DFT results

LAK on r²SCAN geometries run on amorphous InGaZnO₄ cooled from the melt at 270 K/ps, In atom (bonded to 6 O; 3.59 Å from the defect) at interstitial H (charge -1; as H on metal; nearest metals Ga at 1.6 Å, Ga at 2.3 Å, In at 2.5 Å, Ga at 3.0 Å and Ga at 3.2 Å) (remark: such values missed their lab check, which had only other elements; a learned potential made the glass; usually not the lowest form at this charge) finished: indium-115 quadrupolar coupling C_Q = -42 MHz
r²SCAN + harmonic transition-state theory run on an O vacancy near the interface of monoclinic HfO2(001) on amorphous SiO2, 2.2 Å into the amorphous SiO2 from interface 1, total charge 0, reaction: Si-Si + H2O → Si-OH + H-Si (remark: one path at one site in one model; a route with other bond changes is lower; an end point may not be fully relaxed; may include a change elsewhere in the stack; only H's modes are counted; no tunnelling; not checked against measurements) finished: factor by which the forward reaction is faster with hydrogen than with deuterium at 125 °C = 4.1, factor by which the forward reaction is faster with hydrogen than with deuterium at 400 °C = 2.5, reverse-rate isotope ratio, H over D, at T = 125 °C = 2.1, reverse-rate isotope ratio, H over D, at T = 400 °C = 1.7
r²SCAN+rVV10 run on H/4H-SiC(0001) (one H on every first-layer Si), reaction Si-H* + MoOCl4 → Si-Cl* + MoHOCl3, 0.98 nm² cell (remark: not checked against measurements; on the hexagonally stacked one of this polytype's two terraces) finished: reaction energy from the separated reactants to the adsorbed products = -0.73 eV, E(separated products) − E(separated reactants) = -0.35 eV, reaction energy for desorption of the gaseous product = 0.37 eV
DFT (r2SCAN) run on S-for-Al substitution at the Σ5 (310)[001] symmetric tilt grain boundary in RhAl of CsCl type, substituting on the most compressed Al site, one solute atom per 0.84 nm² (remark: not checked against measurements) finished: solute segregation energy, referenced to a substitutional site in bulk RhAl (negative values favour segregation) = -0.74 eV
r²SCAN+rVV10//rev-vdW-DF2 run on the reaction CH3CCHC(CH2)O* → CH3CCHC(CH)O* + H* on Mo(321) (remark: not checked against measurements) finished: reaction energy with each species adsorbed separately = -0.44 eV
ωB97M-V/SMD//B3LYP-D4 run on the intermediate in the aqueous cleavage of the Si-O bond of Si(OSiH3)(OH)2-OSiH3 (a cluster model of SiO2) by OH⁻, 3 further explicit waters, etchant at 1 mol/L, associative path; at this point: adduct finished: Wiberg bond index of the Si–O bond to the leaving group = 0.51, IAO net charge q(Si) of the central atom = 1.85 e, intrinsic atomic orbital (IAO) charge of the departing oxygen = -1.02 e
r²SCAN+rVV10 run on tetragonal (P42/nmc) ZrO2 with La on 12.5% of the cation sites and compensating vacancies on 3.12% of the O sites, with the dopants clustered on neighbouring sites, stress-free, Zr28La4O62 cell (remark: this method missed its lab check; the tetragonal cell is distorted, and is tetragonal only on average; the atoms moved further after the cell was relaxed, which leaves some stress) finished: mean strain-clamped static permittivity, electronic plus ionic = 32.4, lowest principal static dielectric constant at constant strain = 24.2, intermediate principal static dielectric constant (strain-clamped) = 33.5, highest principal static relative permittivity at constant strain = 39.5
DFT (PBEsol) run on Be-doped wurtzite AlN with 18.8% cation substitution and compensating N vacancies on 6.25% of N sites, stress-free, one quasi-random Al39Be9N45 cell finished: static dielectric constant in the c-plane, strain-clamped = 8.20, static dielectric constant parallel to c at constant strain, ε_∥^S = 9.74
r²SCAN-D4/SMD//B3LYP-D4 run on acid hydrolysis reaction of Si(OH)₃-OHf(OH)₃ with H₃O⁺ (aqueous Si–O cleavage, Hf silicate cluster model), 3 further explicit waters, etchant at 1 mol/L, associative path (remark: this method missed its lab check; the change with temperature is unreliable; the metal has fewer neighbors than in many solids, so may react far more easily than its film; the metal may hold too few waters; forms with a further bridge, which can be much lower, were left out) finished: log10 of the reaction rate per bond in 1/s from the Eyring equation at 80 °C with 1 M etchant = 2.0, log10 of the reaction rate per bond in 1/s from the Eyring equation at 160 °C with 1 M etchant = 3.8
r²SCAN ΔSCF run on amorphous-phase In₂O₃, In atom (neighbours O at 2.07, 2.19, 2.25, 2.26 and 2.59 Å; H at 1.84 Å; nearest metal In at 3.23 Å; 1.84 Å from the defect) at an O vacancy holding two H (charge 0; as two H on metals; the missing O was bonded to 4 In; nearest metals In at 2.0 Å, In at 2.1 Å, In at 2.9 Å, In at 3.2 Å and In at 3.6 Å) (remark: not checked against measurements; a learned potential made the glass; the structure isn't a minimum in HSE06) finished: core-electron binding energy shift ΔCEBE of In 3d from the In mean in the defect-free film = 0.34 eV
hybrid DFT (HSE06) run on silicon (Si), Al–Cu complex (Al_Si–Cuᵢ), in its lowest form at each charge finished: relaxation volume in charge state 0 = 10.4 Å^3, slope of the defect formation energy versus biaxial strain in the (001) plane (tensile positive) for charge state 0 = -80 meV/%, dE_f/dε for uniaxial stress ∥ [110] (ε > 0 in tension, q = 0, min. over orientations) = -46 meV/%, dE_f/dε for uniaxial stress ∥ [110] (ε > 0 in tension, q = 0, max. over orientations) = -28 meV/%
rev-vdW-DF2 run on the reaction cyclo[C(CH3)CH2CH2CH2CH]* → cyclo[C(CH3)CH2CH2CHCH]* + H* on Sc/Si-terminated ScSi(010) (axes c < a < b) (remark: the program warned about an electronic state) finished: C–H distance in the transition state, breaking bond = 1.60 Å, imaginary frequency of the transition state (magnitude, rigid slab) = 849 cm^-1, net adsorbate charge at the transition state from Bader analysis = -1.01 e, ΔZPE‡ (forward) = -0.19 eV